The complex formed by a substitutional Ti impurity at the Mg site and a substitutional N impurity at the O site in MgO was studied in PBE0, where its E(2+/+) - E_VBM equals 0.76 eV, its E(+/0) - E_VBM equals 4.45 eV and its E(0/−) - E_VBM equals 6.50 eV.

H at an interstitial site in orthorhombic BaO9Ti4 (Pmmn) was studied in r²SCAN with HSE06 band edges, where its emission linewidth at 300 K for hole capture by the 0 charge state equals 0.64 eV.

A zinc–tellurium divacancy in TeZn was studied in HSE06 (remark: v_Te can rearrange into a lower defect), where its complex binding energy (positive means attraction) for V_Te^•• + V_Zn′′ -> (V_Te–V_Zn)^× equals 1.78 eV and its complex binding energy (positive means attraction) for V_Te^× + V_Zn′′ -> (V_Te–V_Zn)′′ equals 0.74 eV.

Experiment gives O2Se (P42/mbc) a density of 4.161 g/cm³ (selenolite, tetragonal, 299 K, X-ray diffraction). alpha-O2Se was studied in r²SCAN+rVV10, where its energy above the convex hull equals 0.0 meV/atom, its energy of cohesion equals 3.55 eV atom⁻¹ and its mass per unit volume equals 4.24 g/cc.